Computed values

| crystal | space group | functional | polycrystalline transverse sound velocity [km s⁻¹] | θ$_D$^el [K] |
|---|---|---|---|---|
| intermetallic ZrTi$_5$Fe$_4$Cu$_2$ | I4/mmm, #139 | PET-OMat-S (machine-learned potential) | 2.791 | 387.2 |
| BaSrRu$_2$Te$_2$O$_{12}$ | C2, #5 | SevenNet-l3i5 (machine-learned potential) | 2.433 | 327.3 |
| Sc2Zr2Se5S | Pm | SevenNet-0 (machine-learned potential) | 2.211 | 250.3 |
| Co$_4$Pt$_6$Ni$_2$CuAu$_3$ | P1, #1 | EAM (force field) | 1.657 | 234.7 |
| intermetallic MnCo$_4$Ni$_4$ | I4/mmm, #139 | r2SCAN meta-GGA | 3.187 | 477.3 |
| Rb2SnZn2Te4 | C2/m | GGA-PBEsol | 1.601 | 165.1 |
| MgLi$_2$SiSe$_3$S | Cm, #8 | GGA-PBEsol | 2.218 | 263.4 |
| V6CrOs3Ru2 | Immm | PET-OMat-S (machine-learned potential) | 3.049 | 426.8 |
| Ca$_2$La$_2$InSnGe$_4$ | P2/m, #10 | SevenNet-l3i5 (machine-learned potential) | 1.856 | 210.2 |
| La2Co2Pb3GeSi2 | C2 | MACE-MPA-0 (machine-learned potential) | 1.694 | 200.8 |
| NbV3N5 | Cm | PET-MAD-S 1.6 (machine-learned potential) | 4.431 | 679.1 |
| intermetallic CoNi$_5$Cu$_{10}$ | Cmmm, #65 | PET-OMat-S (machine-learned potential) | 2.632 | 390.9 |
| CuIrPt$_2$Ni$_4$Al$_8$ | C2/m, #12 | PET-OMat-S (machine-learned potential) | 2.181 | 310.6 |
| intermetallic Ta$_3$TiV$_6$Cu$_2$ | R3m, #160 | PET-OMAD-S (machine-learned potential) | 2.538 | 350.7 |
| Sc8As4SbPSe2 | C2/m | PET-MAD-S 1.6 (machine-learned potential) | 3.430 | 410.0 |
| Hf4IrRh3As4 | P-43m | GGA-PBEsol | 2.315 | 294.2 |
| intermetallic LaCe$_3$Ni$_4$Bi$_4$ | P$\bar{4}$3m, #215 | PET-OMat-S (machine-learned potential) | 1.970 | 225.7 |
| Si$_4$CGe$_3$ | Cm, #8 | r2SCAN meta-GGA | 4.255 | 532.0 |
| Hf2ZrAlN | Cmc21 | r2SCAN meta-GGA | 3.286 | 422.0 |
| Rb$_2$Na$_2$Mg$_3$CdBi$_4$ | Fmm2, #42 | PET-MAD-S 1.6 (machine-learned potential) | 1.481 | 151.6 |
| Cd4SeTeS2 | Amm2, #38 | r2SCAN meta-GGA | 1.722 | 188.9 |
| intermetallic Ba$_2$Pt$_4$Cu$_5$Au | Cmmm, #65 | PET-OMAD-S (machine-learned potential) | 1.857 | 237.0 |
| HfTi2Ru2NiGa2Al | Amm2 | PET-OMat-S (machine-learned potential) | 2.515 | 337.8 |
| intermetallic Mg$_3$Pd$_5$AuZn$_3$ | Imm2, #44 | r2SCAN meta-GGA | 2.349 | 318.1 |